| crystal | symmetry | functional | calculated TASK band gap indirectness (E_dir − Eg) [eV] |
|---|---|---|---|
| Ag1 Ga1 S4 Zn2 | No. 31 | TASK | 0.00 |
| Mg1 Mo3 S4 | No. 1 | TASK | 0.06 |